Computed values

When Sr3CaMn2O8 (P4mm) (at 300 K) is calculated with r2SCAN+U, the phonon thermal conductivity in the a direction inside one 100 nm grain is 4.2 W m⁻¹ K⁻¹, the b-axis lattice thermal conductivity of a single 100 nm grain is 4.2 W m⁻¹ K⁻¹ and the κ_L along c in a single 100 nm grain is 1.9 W m⁻¹ K⁻¹.
When NaFeO2 (Pna21) (at 600 K) is calculated with r2SCAN+U, the phonon thermal conductivity in the a direction inside one 100 nm grain is 2.8 W m⁻¹ K⁻¹, the b-axis lattice thermal conductivity of a single 100 nm grain is 3.3 W m⁻¹ K⁻¹ and the κ_L along c in a single 100 nm grain is 3.3 W m⁻¹ K⁻¹.